Simulation summary

formula  system  functional  remark  C_Q(¹¹⁵In) [MHz]  asymmetry parameter η of the electric field gradient tensor
amorphous InGaZnO4 of low density (5.24 g/cm³)  In atom (bonded to 5 O at 2.07 to 2.25 Å), defect-free, quenched sample 6  r²SCAN  such values missed their lab check, which had only other elements; a learned potential made the glass  -298  0.59